DFT results

crystal; system; theory; remark; Al 2p3/2 relative binding energy (substrate line set to zero) [eV]; Al 2p3/2 initial-state shift vs. the substrate line [eV]; final-state relaxation term in BE(Al 2p3/2) − BE(substrate Al 2p3/2) [eV]
amorphous Al₂O₃ with 7.2 OH groups/nm²; "surface Al atom (bonded to 5 O, and to O of the adsorbate; 2.0 Å below the adsorbate-free surface's top heavy atom) beside intact adsorbed BuOH, coverage 0.90 per nm²"; r2SCAN ΔSCF on r2SCAN+rVV10 geometries; "one small patch, and a learned potential made the glass; the surface is metastable, as it has a lower form"; 0.77; 0.63; 0.14